{"formula": "Ga₃Bi", "sg": "#194", "case": "Sb substitutional on Bi, 1 out of 6", "xc": "rMS-RPBEl", "remark": "doubtful", "DOS within ~0.4 eV of EF [states/eV per atom]": 0.416}
{"formula": "LaPdP", "sg": "P63/mmc", "case": "Ag substituting for Pd, 1 in 8", "xc": "r²SCAN+SOC", "remark": "doubtful", "DOS within ~0.4 eV of EF [states/eV per atom]": 0.498}
{"formula": "ordered SrSn₀.₇₅Ge₀.₂₅", "sg": "#25", "xc": "GGA-PBEsol", "DOS within ~0.4 eV of EF [states/eV per atom]": 0.473}
{"formula": "Zn2Cr3O8", "sg": "C2/m", "case": "Ga substituting for Zn, 1 in 4", "xc": "r²SCAN", "DOS within ~0.4 eV of EF [states/eV per atom]": 0.278, "spin polarization P close to the Fermi level [%]": 100, "total magnetic moment per cell [Bohr magnetons]": 13, "largest on-site spin moment [Bohr magnetons]": 2.034}
{"formula": "In₅GaN₅Sb", "sg": "#156", "case": "neutral N-site vacancy (site 4 of 5), periodic cell with 36 atoms", "xc": "WC", "DOS within ~0.4 eV of EF [states/eV per atom]": 0.159}
{"formula": "NbFePd₁₄", "sg": "#123", "xc": "r²SCAN+rVV10", "DOS within ~0.4 eV of EF [states/eV per atom]": 0.911, "spin polarization P close to the Fermi level [%]": -12.67, "largest on-site spin moment [Bohr magnetons]": 3.599}
{"formula": "Hf₂Fe₃Sn", "sg": "#194", "xc": "r²SCAN", "DOS within ~0.4 eV of EF [states/eV per atom]": 0.573, "spin polarization P close to the Fermi level [%]": -7.73, "largest on-site spin moment [Bohr magnetons]": 2.366}
{"formula": "Cu2GeTe3", "sg": "Cc", "xc": "TM", "DOS within ~0.4 eV of EF [states/eV per atom]": 0.226}
{"formula": "Ba₂SnBi₂", "sg": "#127", "xc": "r²SCAN", "DOS within ~0.4 eV of EF [states/eV per atom]": 0.448}
{"formula": "LaYAuSi₃", "sg": "#69", "case": "Cu substitutional on Au, 1 out of 4", "xc": "r²SCAN+SOC", "DOS within ~0.4 eV of EF [states/eV per atom]": 0.333}
{"formula": "filled skutterudite SrPt₄Ge₁₂", "xc": "HSE", "DOS within ~0.4 eV of EF [states/eV per atom]": 0.424}
{"formula": "AgCdGaTeSe2", "sg": "Cc", "xc": "LDA", "DOS within ~0.4 eV of EF [states/eV per atom]": 0.083}